DFT results

a single Ag adatom at an A step (with a square microfacet) of Ag(111); transition-state theory on PBEsol with r2SCAN+rVV10's prefactor (remark: the same calculation in r2SCAN+rVV10 missed its lab check on barriers; the prefactor is assumed, and may be tenfold off); frequency per pathway of exchange descent at the step edge at 25 °C: 230000 s⁻¹; frequency per pathway of exchange descent at the step edge at 100 °C: 5.3e+06 s⁻¹; frequency per pathway of exchange descent at the step edge at 250 °C: 1.9e+08 s⁻¹; frequency per pathway of exchange descent at the step edge at 400 °C: 1.3e+09 s⁻¹
pristine W(110), surface W atom (bonded to 10 W, and to C and F of the adsorbate; 0.2 Å above the adsorbate-free surface's top heavy atom; one of 2 alike) beside reacted hexafluorobutadiene (split into 3 × F (on W) and C4F3 (on W)), 0.88 nm⁻² coverage; RPBE ΔSCF on r2SCAN+rVV10 geometries (remark: its lab check passed, but had no case like this; other products may be lower); BE(W 4f7/2) relative to the Fermi edge with single-line experimental calibration: 31.48 eV; W 4f7/2 chemical shift referenced to the substrate's own W 4f7/2 line: 0.09 eV